First-principles data

We ran DFT-PBEsol on the neutral point defect V(N) in wurtzite AlN (under -0.5% of biaxial strain in the (0001) plane, 36-atom cell, N-rich) (remark: doubtful) and found that its formation energy E_f is 6.11 eV.

When trigonal ordered Ga0.5Al0.5N (#156) is calculated with DFT (r2SCAN), the a-axis length is 3.147 Å and the cell length c is 15.27 Å.

When the (11-20) surface of Y2ScAlO6 (P-6m2) (3.5 Å film) is calculated with DFT-PBEsol, the mean nearest-neighbour (NN) spacing is 1.946 Å, the film thickness t from the outermost nuclear positions is 2.283 Å and the min. internuclear distance is 1.777 Å.

We ran DFT-PBE on monoclinic Cd2HgZn2Se4S (#8) and found that its hole effective mass (harmonic mean over directions) is 0.113 m₀ and its mixing energy relative to Cd2HgZn2S5 and Cd2HgZn2Se5 in the Cm structure is 2.632 meV per atom.